At the r²SCAN+U+rVV10 level, rhombohedral Ag6NiCl12 in R-3, rhombohedral shows a DOS at E_F of 0.45 per eV per atom.

According to r²SCAN shifted to the HSE06 gap with spin–orbit coupling, hexagonal KLuPo2 in P63/mmc, hexagonal has a calculated optical absorption onset relative to E_g of 0.59 eV, an E_onset (direct absorption, α = 10/μm) of 1.92 eV, an optical absorption coefficient for vertical transitions at a wavelength of 589 nm of 23 per μm and an ideal PCE at 0.5 μm absorber thickness (direct transitions only) of 17.2 %.

According to DFT-r2SCAN, tetragonal ZrV4Mn5 in P4/mmm, tetragonal has a magnetic moment per atom of 0.4 μB per atom.

According to DFT-r2SCAN, rhombohedral Y3Pt7Cu2 in R-3m, rhombohedral has a DOS at E_F of 0.61 per eV per atom.

At the DFT-r2SCAN level, monoclinic HfRuZn11 in C2/m, monoclinic shows a spectral width of the hyperbolic regime of 0.00 eV and an average imaginary part of the interband relative permittivity (800–2500 nm) of 51.

According to DFT-r2SCAN, orthorhombic TaNiB in Pnma, orthorhombic has a nearest-neighbour bond length d(Ni–B) of 2.13 Å and a nearest-neighbour bond length d(Ta–B) of 2.39 Å.

According to DFT-r2SCAN, Nb2WMn in P4/mmm has a spectral width of the hyperbolic regime of 0.00 eV and an average imaginary part of the interband relative permittivity (800–2500 nm) of 54.

According to DFT-r2SCAN, monoclinic CaIn3Ga in C2/m, monoclinic has a real relative permittivity (n² − k²) at 633 nm of -21 and an absorptive part ε_2 of the complex permittivity for 633 nm light of 27.